DFT (r2SCAN) gives magnesium metagermanate (space group No. 146) (ordered R3 structure with 62% unlike-atom pairs) an energy of formation of -2.28 eV/atom. In experiments on MgGeO3 (phase not stated), the formation enthalpy is -1208.3 kJ/mol (298 K).
BEEF-vdW predicts that Ge3ZnS3Se (space group No. 160) (remark: doubtful: it includes the strain energy of another functional's geometry) has an energy of formation of -0.27 eV/atom.
DFT (LDA) gives AuCuF6 (space group No. 148) an energy of formation of -1.27 eV/atom.
DFT (LDA) gives SrMg2Ag (space group No. 63) (remark: doubtful: it includes the strain energy of another functional's geometry) an energy of formation of -0.22 eV/atom.
DFT-PBEsol predicts that NbPt3 (space group No. 221) has an energy of formation of -0.54 eV/atom.
DFT-PBEsol predicts that FrKNaAs (space group No. 164) has an energy of formation of -0.33 eV/atom.
DFT-PBEsol predicts that HfZr7C4P (space group No. 160) has an energy of formation of -0.85 eV/atom.
DFT-PBEsol gives ScPt2Ga7 (space group No. 139) an energy of formation of -0.59 eV/atom.
hybrid DFT (HSE06) predicts that Tl3MnCl5 (space group No. 140) has an energy of formation of -1.26 eV/atom.
RPA@r2SCAN predicts that AuCuGaAl (space group F-43m) has an energy of formation of -0.03 eV/atom.
DFT-PBEsol predicts that Ca2MgCu2 (space group No. 71) has an energy of formation of -0.10 eV/atom.
DFT (r2SCAN) predicts that HfSi5CGe5 (space group No. 156) has an energy of formation of 0.30 eV/atom.